Calculated properties

According to PET-OMat-S+D3(BJ) (machine-learned potential), CuKH3 [I4/mcm] (+2.4% uniaxial strain along [110], other dimensions held) (remark: doubtful: the cells may differ in a second way, such as a distortion that only some of them made, so their differences needn't come from the stated change; without LO-TO splitting) has a top zone-centre optical mode of 1536 cm^-1.
According to PBE+U, Mg3B2CrO8 [Pc] has a unit cell dimension a of 3.090 Å, a b lattice parameter of 9.450 Å, a cell length c of 9.352 Å and a lattice angle β of the conventional cell of 90.50 degrees.
According to r2SCAN meta-GGA, KCdI3 [Pm-3m] (at 4 GPa) has a lowest ω_opt(Γ) (< 0 if imaginary) of 13.70 cm^-1.
According to PET-MAD-S 1.6 (machine-learned potential), W4K3O12 [Im-3m] (-1% uniaxial strain along [001]) has a cell volume per atom of 12 Å³ per atom.
At the TPSS level, WSnO5 [Pmn21] shows a reciprocal of the direction-averaged inverse hole effective mass of 2.389 m_e.
At the DFT (PBE) level, Al9FeMn2Tb [C2/m] shows a unit cell dimension a of 4.986 Å, a b lattice parameter of 12.56 Å, a cell length c of 6.728 Å and a lattice angle β of the conventional cell of 111.0 degrees.
At the vdW-DF-cx level, AgCr2Te4 [Fd-3m] shows a magnetization M of 0.8 μ_B/atom.
At the WC+SOC level, 3C-silver shows a total DOS at the Fermi energy of 0.288 states/eV per atom and a ⟨vF⟩ of 13.90 10⁵ m/s.
According to HSEsol, LuCuF2Cl2 [P4mm] has a calculated minimum direct band gap of 3.698 eV.
At the r2SCAN meta-GGA level, tungsten diarsenide (WAs2) [C2/m] shows a cell volume per atom of 17 Å³ per atom.
When unstrained SiC (3C, F-43m) is measured, the smallest direct gap is 5.8 eV (X5v-X1c critical point transition, assigned with band calculation, reflectivity). At the HSE06@PBE level, 6H-silicon carbide (+0.5% uniaxial strain along [11-20]) shows a calculated minimum direct band gap of 4.149 eV.
In the lab, Pt (cubic, Fm-3m) at ambient pressure shows a = 3.92 Å. In the lab, Pt (native platinum, Fm-3m) at ambient pressure shows a density of 21.5 g/cm³. At the r2SCAN meta-GGA level, fcc platinum (at 3 GPa) shows a unit cell dimension a of 3.929 Å, a crystal density of 21.36 g/cm^3, a mean distance to the closest neighbouring atom of 2.778 Å, a shortest Pt–neighbor distance in the first coordination shell of 2.778 Å, a longest Pt–neighbour distance in the first coordination sphere of 2.778 Å and a volumetric strain of -1.059 %.
At the DFT (PBEsol) level, GeSiO4 [P-421m] (+0.5% uniaxial strain along [001]) shows a lowest ω_opt(Γ) (< 0 if imaginary) of 187.1 cm^-1, an average high-frequency dielectric constant of 3.908, a polarization-averaged long-wavelength refractive index of 1.977 and a Δn (ne − no) of 0.073.
At the DFT (PBE) level, GeSb2Se2Te2 [Imm2] shows a cell volume per atom of 30 Å³ per atom.
In experiments on BP (zinc blende, F-43m), the band gap is 2.0 eV. According to HSE06 hybrid DFT, wurtzite boron phosphide has a calculated energy gap of 1.7 eV.
At the DFT (PBEsol) level, BAlNAs [Pmc21] shows a ΔHf of -0.5 eV atom⁻¹.
Measurements on unstrained SnO2 (tetragonal, P42/mnm) find a band gap of 3.6 eV. According to DFT (PBEsol), tetragonal rutile tin dioxide (+2% uniaxial strain along [100], other dimensions held) has a calculated energy gap of 0.7 eV.
At the DFT (PBEsol) level, fluorite-type CoSi2 [Fm-3m] (-0.75% biaxial strain in the (001) plane) shows an electronic density of states near the Fermi level (within about 0.2 eV) of 0.337 states/eV per atom, a ⟨vF⟩ of 7.530 10⁵ m/s and an elastic strain energy of 0.838 meV atom⁻¹.
According to MACE-MPA-0 (machine-learned potential), ScLiS2 [P-6m2] has a ΔHf of -1.6 eV atom⁻¹.
At the DFT-LDA level, TaO2 [R-3m] shows an electronic density of states near the Fermi level (within about 0.2 eV) of 0.706 states/eV per atom and a ⟨vF⟩ of 3.155 10⁵ m/s.
At the DFT-LDA level, BiMg [P-6m2] (+2% biaxial strain in the (0001) plane, other dimensions held) shows a lowest ω_opt(Γ) (< 0 if imaginary) of 112.5 cm^-1.
At the SevenNet-0 (machine-learned potential) level, SnSi5C6 [P3m1] shows a bulk modulus K of 186 GPa.
According to r2SCAN meta-GGA, Mn2FePtZn4 [Pmmm] (+2% uniaxial strain along [100]) has an electronic density of states near the Fermi level (within about 0.2 eV) of 0.406 states/eV per atom, a spin polarization near EF of -31.13 %, a largest atomic spin magnetic moment of 3.804 μB, an elastic strain energy of 1.722 meV atom⁻¹ and a uniaxial normal stress (compression negative) of 1.882 GPa.
According to DFT (PBE), In3As2Sb [I-4m2] (remark: without LO-TO splitting) has a top zone-centre optical mode of 196 cm^-1.
At the DFT (PBEsol) level, Rh2PtRu3 [P3m1] (-1% biaxial strain in the (0001) plane) shows a total DOS at the Fermi energy of 1.161 states/eV per atom.
At the DFT (PBE) level, NbZr2N3 [Immm] shows a unit cell dimension a of 3.211 Å, a b lattice parameter of 4.528 Å, a cell length c of 9.635 Å, a crystal density of 7.525 g/cm^3 and a mean distance to the closest neighbouring atom of 2.255 Å.
At the DFT (PBE) level, delafossite AgInO2 (remark: doubtful) shows a reciprocal of the direction-averaged inverse hole effective mass of 0.950 m_e.
According to DFT-LDA, Ga5InP6 [P3m1] (on the lattice of Ga5InAs6) has a calculated minimum direct band gap of 0.367 eV.
At the SCAN level, a sheet of arsenic trisulfide (As2S3) (-2% uniaxial strain in its plane, at right angles to a shortest lattice vector) shows a calculated energy gap of 2.2 eV.
According to DFT (PBEsol), Hf4CrN5 [I4/m] has a cell volume per atom of 11 Å³ per atom.
According to PBE+D3(BJ), VInP2I2 [P-6m2] (-0.5% biaxial strain in the (0001) plane) has a cell volume per atom of 25 Å³ per atom.
According to SevenNet-l3i5 (machine-learned potential), MnCa3O4 [P4/mmm] (remark: not the ground state) has a bulk modulus K of 111 GPa.